Computed values

1. ZnNiAlO4 in C2/c, at 600 K: r2SCAN+U phonon frequency at 50% of cumulative κ_lat (grain size 100 nm) 111 cm^-1, phonon frequency at 90% of cumulative κ_lat (grain size 100 nm) 312 cm^-1
2. MnIn(BO3)2 in P-1, at 300 K: r2SCAN+U phonon frequency at 50% of cumulative κ_lat (grain size 100 nm) 110 cm^-1, phonon frequency at 90% of cumulative κ_lat (grain size 100 nm) 277 cm^-1